Computed values

Compound & System & Theory & Result \\
\hline
atomic S adsorbed on bare monoclinic HfO$_2$(-111) & coverage 0.76 per nm² & r²SCAN+rVV10 & deformation energy of the surface 0.71 eV; interaction energy of the deformed adsorbate and surface -3.39 eV; nonlocal dispersion component of E$_{ads}$ -0.19 eV; adsorption-induced change in zero-point energy 0.05 eV; highest harmonic ν̃ of the adsorbate 754 cm-1 \\
BCl3 adsorbed on chlorinated α-Al2O3(0001), with 5.1 terminal Cl and 5.1 bridging OH per nm² & coverage 0.73 per nm², intact & r²SCAN+rVV10 & deformation energy of the surface 0.00 eV; adsorbate strain energy (distortion/interaction analysis) 0.00 eV; interaction energy of the deformed adsorbate and surface -0.22 eV; nonlocal dispersion component of E$_{ads}$ -0.16 eV; adsorption-induced change in zero-point energy 0.01 eV; highest harmonic ν̃ of the adsorbate 948 cm-1 \\